compound	theory	Drude plasma energy (mean over directions) [eV]	Drude plasma energy (in the basal plane) [eV]	Drude plasma energy (along c) [eV]	resistivity times mean free path, ρλ (mean over directions) [10⁻¹⁶ Ω m²]	resistivity times mean free path, ρλ (in the basal plane) [10⁻¹⁶ Ω m²]	resistivity times mean free path, ρλ (along c) [10⁻¹⁶ Ω m²]
A7 antimony	DFT-r2SCAN	2.429	2.753	1.595	79.05	63.00	161.1